First-principles data

r2SCAN with HSE06 band edges predicts that germanium substituting for tin (Ge_Sn) in half-Heusler HfNiSn [F-43m] (growth conditions giving the lowest defect formation energy) has a defect formation energy at the valence band maximum (q = 0) of 0.22 eV.
r2SCAN with HSE06 band edges gives a gallium interstitial (Ga_i) in zinc-blende GaN [F-43m] (growth conditions giving the lowest defect formation energy) (remark: further charges may be stable) a defect formation energy at the valence band maximum (q = +3) of 0.95 eV.
r2SCAN with HSE06 band edges predicts that a hydrogen interstitial (H_i) in Zn2SiO4-III (growth conditions giving the lowest defect formation energy) has a defect formation energy at the valence band maximum (q = +1) of -1.95 eV and a defect formation energy at the valence band maximum (q = -1) of 6.72 eV.
r2SCAN with HSE06 band edges predicts that chromium substituting for calcium (Cr_Ca) in calcium silver phosphide (CaAgP) [P-62m] (growth conditions giving the lowest defect formation energy) has a defect formation energy at the valence band maximum (q = +1) of 2.17 eV, a defect formation energy at the valence band maximum (q = 0) of 1.71 eV and a defect formation energy at the valence band maximum (q = -1) of 1.82 eV.
r2SCAN+rVV10 with HSE06 band edges predicts that a hydrogen interstitial (H_i) in Ba4In2Te2Se5 [P4/mbm] (growth conditions giving the lowest defect formation energy) has a defect formation energy at the valence band maximum (q = +1) of 0.03 eV and a defect formation energy at the valence band maximum (q = -1) of 3.71 eV.
r2SCAN with HSE06 band edges gives Fe on Zn's site in ZnAu2F8 [P21/c] (in the growth that favours it most) a defect formation energy at the valence band maximum (q = +1) of -1.32 eV, a defect formation energy at the valence band maximum (q = 0) of 0.94 eV, a defect formation energy at the valence band maximum (q = -1) of 5.01 eV and a defect formation energy at the valence band maximum (q = -2) of 9.52 eV.
r2SCAN with HSE06 band edges gives fluorine substituting for oxygen (F_O) in strontium titanium oxide (SrTiO3) [R-3c] (growth conditions giving the lowest defect formation energy) (remark: By its imaginary polar vibration the perfect crystal would distort at 0 K, and these numbers are for the undistorted form) a defect formation energy at the valence band maximum (q = +1) of -3.24 eV and a defect formation energy at the valence band maximum (q = 0) of 0.16 eV.
r2SCAN+rVV10 with HSE06 band edges predicts that Si on Cu's site in stannite Cu2CdSiTe4 [I-42m] (in the growth that favours it most) has a defect formation energy at the valence band maximum (q = +3) of 1.39 eV, a defect formation energy at the valence band maximum (q = +2) of 1.56 eV, a defect formation energy at the valence band maximum (q = +1) of 1.50 eV, a defect formation energy at the valence band maximum (q = 0) of 2.54 eV and a defect formation energy at the valence band maximum (q = -1) of 3.83 eV.